DFT results

Task: estimate the DD-r2SCANH result for cubic Sr2AlNbO6 in Fm-3m (+0.5% biaxial strain in the (110) plane).
Answer: calculated energy band gap 5.44 eV

Q: What does DFT-HSE06 give for tetragonal MgC2 in P42/mnm (+0.5% biaxial strain in the (001) plane)?
A: The calculated energy band gap is 3.81 eV.

Q: What does HSEsol+SOC give for tetragonal AgGa3 in P4/mmm?
A: The calculated energy band gap is 0.00 eV.

Q: What does HSE06+D3(BJ) give for monoclinic Zn6Te5S in Cm (+1% biaxial strain in the (001) plane)?
A: The calculated energy band gap is 1.37 eV.

Task: estimate the DFT-HSE06 result for tetragonal ZrHf2W in P4/mmm.
Answer: calculated energy band gap 0.00 eV

Task: estimate the DD-r2SCANH result for tetragonal RbKH2Cl4 in I422.
Answer: calculated energy band gap 8.92 eV

Q: What does sX-LDA give for rock-salt GaN in Fm-3m (+2% uniaxial strain along [001])?
A: The calculated energy band gap is 1.47 eV.
Experimentally, unstrained GaN (P63mc) has a band gap of 3.4 eV (bulk).

Task: estimate the HISS result for rhombohedral GeCl3 in R-3.
Answer: calculated energy band gap 5.45 eV

Task: estimate the vdW-DF3-opt2 result for tetragonal GeSi5 in I-4m2 (at 2 GPa).
Answer: calculated energy band gap 0.50 eV

Task: estimate the DFT-HSE06 result for Ti2ZnN in C2/m.
Answer: calculated energy band gap 0.00 eV

Task: estimate the HSEsol result for tetragonal Ga2CS in I-42d (-1.2% biaxial strain in the (100) plane).
Answer: calculated energy band gap 2.34 eV

Task: estimate the B3PW91 result for hexagonal ordered Si0.5Sn0.5 in P-6m2 (+1.6% biaxial strain in the (0001) plane, other dimensions held).
Answer: calculated energy band gap 0.83 eV

Task: estimate the LAK result for hexagonal Hf2GaN in P63/mmc (+1.5% uniaxial strain along [1-100]).
Answer: calculated energy band gap 0.00 eV

Q: What does DFT-r2SCAN give for rhombohedral SrB2PtO6 in R-3?
A: The calculated energy band gap is 2.71 eV.

Task: estimate the HISS result for monoclinic Ba3Rh6Zn2Cd in C2/m.
Answer: calculated energy band gap 0.00 eV

Q: What does DFT-HSE06 give for scheelite-type BaMoO4 in I41/a?
A: The calculated energy band gap is 5.60 eV.
In the lab, it shows an optical gap of 4.3 eV (scheelite, powder, solid-state synthesis at 900 C, crystallite size 154 nm, UV-Vis absorption).

Q: What does DFT-HSE06 give for triclinic Na2CdZn3AlGaO8 in P1?
A: The calculated energy band gap is 3.50 eV.

Task: estimate the DFT-r2SCAN result for Pd2AgS3 in P-3m1.
Answer: calculated energy band gap 0.17 eV

Task: estimate the DFT-HSE06 result for CaMg3Au4 in P4/mmm.
Answer: calculated energy band gap 0.00 eV

Q: What does DFT-HSE06 give for KBrCl2 in R-3m (+3% shear strain between [1-100] and [0001])?
A: The calculated energy band gap is 3.78 eV.

Q: What does DD-RSH-CAM give for La2I5Br in Amm2?
A: The calculated energy band gap is 3.33 eV.

Task: estimate the HSE12s result for orthorhombic Y3AgAu2Cu3In3 in Imm2.
Answer: calculated energy band gap 0.00 eV

Task: estimate the r2SCANh result for Y2S2Te in P-3m1.
Answer: calculated energy band gap 2.49 eV

Task: estimate the mBEEF result for tetragonal LaSc5Al4 in P4/mmm.
Answer: calculated energy band gap 0.00 eV

Q: What does AM05 give for orthorhombic RbNbSe3 in Cmc21 (+2% biaxial strain in the (001) plane) (remark: doubtful: the gap is so narrow that the bands may be crossed or inverted)?
A: The calculated energy band gap is 0.08 eV.

Q: What does DFT-HSE06 give for rhombohedral Ge4C in R3m (+2% biaxial strain in the (0001) plane)?
A: The calculated energy band gap is 0.00 eV.

Task: estimate the DFT-r2SCAN result for tetragonal CuAl in P42/mmc (on the lattice of AgAl).
Answer: calculated energy band gap 0.00 eV
As measured, unstrained CuAl (C2/m) has a band gap of 0 eV (metallic, no gap).

Q: What does HSE12s give for orthorhombic W3VCN in Imm2 (+3% biaxial strain in the (010) plane)?
A: The calculated energy band gap is 0.00 eV.

Q: What does DFT (LDA) give for tetragonal Sc4AuZn3 in P4/mmm?
A: The calculated energy band gap is 0.00 eV.

Task: estimate the WC result for 3C-Ag (-0.8% uniaxial strain along [111]).
Answer: calculated energy band gap 0.00 eV
When unstrained Ag (Fm-3m) is measured, the band gap is 0 eV (a metal, no gap).

Q: What does DD-RSH-CAM give for orthorhombic InAl3P3As in Amm2 (at 0.5 GPa)?
A: The calculated energy band gap is 1.61 eV.

Q: What does optPBE-vdW give for orthorhombic CuCrO2 in Cmcm (+1.5% uniaxial strain along [100])?
A: The calculated energy band gap is 1.32 eV.
When unstrained CuCrO2 (R-3m) is measured, the band gap is 3.2 eV.